DFT results

DD-PBE0 on HSE06 geometries gives a substitutional N atom complexed with a substitutional N atom (N_C–N_C) in cubic diamond (carbon) (charge +1, spin 1/2, about D3d symmetry, nucleus: C with 4 C at 1.54 Å, 4.85 Å from the atom with the most spin, mean of 6 alike) an A_iso(¹³C) of 1.57 MHz, a dipolar ¹³C hyperfine coupling constant T (A∥ = a_iso + 2T) of 0.19 MHz and a net spin within the atom's Voronoi cell of 0.002 electrons.
DD-PBE0 on HSE06 geometries predicts that a Ti-on-Si substitution complexed with a Cl-on-C substitution (Ti_Si–Cl_C) in 4H-silicon carbide (space group P63mc, hexagonal) (4H polytype, charge +1, spin 1, on the quasi-cubic site of C and the quasi-cubic site of Si, about Cs symmetry, nucleus: C with 4 Si at 1.87 to 1.89 Å, 5.98 Å from the atom with the most spin) (remark: the ground state is unsure) has an A_iso(¹³C) of 14.2 MHz, a dipolar ¹³C hyperfine coupling constant T (A∥ = a_iso + 2T) of 0.68 MHz and a net spin within the atom's Voronoi cell of 0.026 electrons.